Within LAK on r2SCAN geometries, an In atom (bonded to 6 O at 2.09 to 2.37 Å) in non-crystalline InGaZnO4 (quenched structure 4, no defects) (remark: such values missed their lab check, which had only other elements; a learned potential made the glass) is found to have an indium-115 quadrupolar coupling C_Q of 228 MHz.